First-principles data

crystal; space group; case; functional; remark; result
LaMnFeSi₂; I-4m2; -; TASK; -; "density of states within about 0.4 eV of the Fermi level 0.678 states/eV per atom; spin polarisation near the Fermi level -56.18 %; largest spin moment on one atom 3.743 μB"
Mg2Y3Au3In; Cm; Pd substituting for Au (next to 2 In, 4 Mg and 3 Y), 1 in 9; HSEsol; -; density of states within about 0.4 eV of the Fermi level 0.552 states/eV per atom
Zr₂TaC₂N; P3m1; point defect Si_C (next to 3 Ta and 3 Zr), on 1 of 8 sublattice sites; PBEsol; -; density of states within about 0.4 eV of the Fermi level 0.271 states/eV per atom
TiZnIn₂; P4/mmm; point defect Cu_Zn, on 1 of 8 sublattice sites; GAM; -; density of states within about 0.4 eV of the Fermi level 0.434 states/eV per atom
La₄Ge₃; I-43d; point defect Si_Ge, on 1 of 12 sublattice sites; PBEsol; -; density of states within about 0.4 eV of the Fermi level 0.602 states/eV per atom
LaAg3Zn2; P6/mmm; neutral Ag vacancy, 36-atom cell; r2SCAN; -; density of states within about 0.4 eV of the Fermi level 0.544 states/eV per atom
Ti₄Rh₅Cu; P4/mmm; -; BEEF-vdW; -; density of states within about 0.4 eV of the Fermi level 0.917 states/eV per atom
Au8In3; C2/m; neutral Au vacancy (site 4 of 4), 33-atom cell; r2SCAN; -; density of states within about 0.4 eV of the Fermi level 0.302 states/eV per atom
HfRhNi₂; P4/mmm; point defect Ir_Rh, on 1 of 8 sublattice sites; N12; -; "density of states within about 0.4 eV of the Fermi level 0.904 states/eV per atom; net spin moment of the cell 0.051 μB; largest spin moment on one atom 0.003 μB"
PtPd₃In₄; R3; point defect Pd_In[0] (next to 6 In, 6 Pd and 1 Pt), 32 atoms/cell; HSE12; -; density of states within about 0.4 eV of the Fermi level 0.319 states/eV per atom
trichromium silicide (Cr₃Si); Pm-3n; -; r2SCAN-L; -; density of states within about 0.4 eV of the Fermi level 0.698 states/eV per atom
Ti₅MnIr₆; Immm; -; HSE06; -; "density of states within about 0.4 eV of the Fermi level 0.330 states/eV per atom; spin polarisation near the Fermi level 5.43 %; largest spin moment on one atom 4.099 μB"
UCo₄B; P6/mmm; point defect La_U (18-fold site), on 1 of 6 sublattice sites; r2SCAN; doubtful; "density of states within about 0.4 eV of the Fermi level 0.873 states/eV per atom; spin polarisation near the Fermi level -52.05 %; net spin moment of the cell 11.37 μB; largest spin moment on one atom 2.279 μB"
Cu4Zn8Sn; C2/m; Al substituting for Zn (14-fold site), 1 in 16; HSE06; -; density of states within about 0.4 eV of the Fermi level 0.254 states/eV per atom
HfNb₇Al₂C₆; P3m1; point defect B_C (site 6 of 6), doped with 4.17% boron; HSE06; -; density of states within about 0.4 eV of the Fermi level 0.185 states/eV per atom
Hf₃Ta₄C₇; C2/m; point defect V_Ta[0] (site 2 of 2), 42 atoms/cell; TM; -; density of states within about 0.4 eV of the Fermi level 0.210 states/eV per atom
Co₄Ni₅Pt; Amm2; -; HSE06; -; "density of states within about 0.4 eV of the Fermi level 0.289 states/eV per atom; spin polarisation near the Fermi level -27.67 %; largest spin moment on one atom 2.268 μB"
Pd₂Ga₃; C2/m; -; PBEsol; -; density of states within about 0.4 eV of the Fermi level 0.270 states/eV per atom
Hf4Ru7Ge6; Im-3m; Nb substituting for Hf, 1 in 8; r2SCAN; -; density of states within about 0.4 eV of the Fermi level 0.494 states/eV per atom
Mg₁₂AuIn₃; P4/mmm; point defect Pb_In (site 1 of 2), on 1 of 6 sublattice sites; WC; -; density of states within about 0.4 eV of the Fermi level 0.412 states/eV per atom
D019 WIr₃; P6₃/mmc; point defect Zr_W, on 1 of 6 sublattice sites; BLYP; -; density of states within about 0.4 eV of the Fermi level 0.523 states/eV per atom
Ta₁₃W₃; Amm2; point defect V_Ta[0] (site 2 of 7), 32 atoms/cell; r2SCAN+D3(BJ)-ATM; -; density of states within about 0.4 eV of the Fermi level 1.042 states/eV per atom
La3Ag3In; P-1; Pb substituting for Ag (next to 1 Ag, 1 In and 7 La), 1 in 12; HSE06; -; density of states within about 0.4 eV of the Fermi level 0.841 states/eV per atom
niobium digermanide (NbGe₂); P3₂12; -; HSE06; -; density of states within about 0.4 eV of the Fermi level 0.291 states/eV per atom
ZnGaSnSb3; Imm2; -; HSE06; -; density of states within about 0.4 eV of the Fermi level 0.029 states/eV per atom
Si₄C₃Sn; Cm; -; GFN1-xTB (tight binding); -; density of states within about 0.4 eV of the Fermi level 0.121 states/eV per atom
Co4Al3Ge; Pmmm; Rh substituting for Co (next to 8 Al), 1 in 16; HSE06; -; "density of states within about 0.4 eV of the Fermi level 0.274 states/eV per atom; spin polarisation near the Fermi level 1.26 %; net spin moment of the cell 10.75 μB; largest spin moment on one atom 1.030 μB"
CaPtSi; P2₁3; point defect Sn_Si, on 1 of 16 sublattice sites; PBEsol; -; density of states within about 0.4 eV of the Fermi level 0.327 states/eV per atom
MnFe₂PtNi₄; Amm2; -; r2SCAN; -; "density of states within about 0.4 eV of the Fermi level 0.579 states/eV per atom; spin polarisation near the Fermi level -52.86 %; shear modulus (Hill average) 80.70 GPa; Young's modulus (Hill average) 212.0 GPa; largest spin moment on one atom 3.731 μB; energy of mixing from Mn3PtNi4 and Fe3PtNi4 in the Cmmm structure 11.45 meV/atom"
ε-Fe₅Al₈; -; point defect Ni_Fe (12-fold site), on 1 of 10 sublattice sites; SOGGA11; -; "density of states within about 0.4 eV of the Fermi level 0.589 states/eV per atom; spin polarisation near the Fermi level -47.42 %; net spin moment of the cell 12.59 μB; largest spin moment on one atom 1.765 μB"
WMoCr; P3m1; -; HSE06; -; density of states within about 0.4 eV of the Fermi level 0.336 states/eV per atom
Hf2Ge; I4/mcm; Ru substituting for Hf, 1 in 16; HSEsol; -; density of states within about 0.4 eV of the Fermi level 0.364 states/eV per atom